Computed values

## Mo$_{3}$Al$_{5}$ (Pmmm, no. 47), Nb on the Mo site (next to 8 Al and 4 Mo), 8.33% Nb
PBEsol results
lattice parameter along the a axis: 3.581 Å
unit-cell edge length b: 4.141 Å
c-axis length: 8.088 Å
⟨d⟩ from the doped site to its 12 NNs: 2.820 Å
volume change per atom: 0.619 %

## Al$_{3}$Ag (Pm-3m, no. 221)
MACE-MPA-0 (machine-learned potential) results
Voigt–Reuss–Hill shear modulus: 11.09 GPa
Young's modulus (Voigt–Reuss–Hill average): 31.78 GPa
ΔE$_{mix}$ vs. Fm-3m Al and Fm-3m Ag: 37.63 meV/atom
isotropic Poisson ratio (VRH): 0.432
polycrystalline longitudinal sound velocity: 4.454 km s⁻¹
transverse acoustic velocity v$_{T}$ in polycrystalline form: 1.537 km s⁻¹

## HfCoNiSi$_{2}$(100) surface (I-4m2, no. 119), 3.7 Å film
PBE results
average distance from each atom to its closest neighbor: 2.260 Å
slab thickness between the outermost nuclei: 3.026 Å
closest atom–atom distance: 2.207 Å

## NiAs-type chromium antimonide(10-10) surface, 10.3 Å film
PBE results
remark: doubtful: it includes the strain energy of another functional's geometry
surface energy per unit area: 0.87 J/m2

## germanium arsenide, 2D sheet
PBEsol results
computed largest eigenvalue gap in the neighborhood of the Fermi level: 1.450 eV
computed gap between the highest occupied and lowest unoccupied levels: 1.450 eV

## WMoSe$_{4}$ (C2/m, no. 12), 2D sheet, 1 layer
PBE+D3(BJ) results
orientationally averaged effective hole mass (harmonic average): 0.547 m0

## cesium lithium sulfate (P6$_{3}$, no. 173), neutral O vacancy (5-fold site), 28-atom cell, from the pure elements
PBEsol results
remark: doubtful: it includes the strain energy of another functional's geometry
ΔE$_{f}$: 3.30 eV

## WMoTe4, sheet
HSE06@PBE results
ionization potential: 4.87 eV

## Mo$_{3}$InSe$_{3}$(0001) surface (P6$_{3}$/m, no. 176), 11.2 Å film
RPBE results
remark: doubtful: it includes the strain energy of another functional's geometry
surface energy per unit area: 0.75 J/m2

## AgP$_{2}$BiS$_{6}$, 2D sheet
HSE06 results
computed largest eigenvalue gap in the neighborhood of the Fermi level: 3.062 eV
computed gap between the highest occupied and lowest unoccupied levels: 3.062 eV

## Cd$_{2}$SeTe(100) surface (Pmn2$_{1}$, no. 31), 6.7 Å film
PBEsol results
ionization potential: 5.62 eV

## GeBiGaSe4, sheet
r²SCAN results
electron affinity (EA): 4.81 eV